Simulation summary

Formula & Symmetry & Case & Theory & Remark & Result & observed \\
\hline
SrSnO3 & No. 11 & neutral H_i, 30-atom cell, from the pure elements & r2SCAN+rVV10 & - & energy of formation 0.6 eV & - \\
Ti8Nb2CrSb5 & No. 5 & Bi_Sb (next to 2 Nb and 8 Ti), 1 in 10 & r2SCAN+rVV10+SOC & doubtful: it includes the strain energy of another functional's geometry & energy of substitution 1.1 eV & - \\
chalcopyrite MgSiP2 & - & Ag_Mg, 1 in 10 & r2SCAN & - & calculated largest energy gap near the Fermi level 1.169 eV; calculated E_gap (HOMO-LUMO) 0.000 eV & undoped MgSiP2 (chalcopyrite, I-42d): band gap = 2.03 eV (298 K, pseudodirect, E perpendicular to c, photoconductivity) \\
W3Mo2S6Se4 & No. 8 & freestanding sheet, 1 layer & HISS & - & calculated smallest direct gap 2.166 eV; hole conductivity effective mass (directional harmonic mean) 0.396 m₀ & - \\
Hf3Si2 & P4/mbm & Au substituting for Si, 1 in 12 & PET-MAD-S 1.6 (machine-learned potential) & - & energy of substitution 1.4 eV & - \\
TiNb6Ga & No. 38 & Hf_Ti, 1 in 4 & LDA & - & D(E) averaged from about 0.4 eV below to about 0.4 eV above EF 1.035 states/eV per atom & - \\
Ge7S3SeTe3 & No. 1 & neutral S_i, 70-atom cell, from the pure elements & r2SCAN & doubtful: it includes the strain energy of another functional's geometry & energy of formation 1.3 eV & - \\
Ca2MnBr6 & - & Se substituting for Br (next to 2 Ca and 1 Mn) in a sheet, 1 in 18 & HLE17 & doubtful & total magnetic moment per cell 6 Bohr magnetons; max. atomic spin moment ms 4.609 Bohr magnetons & - \\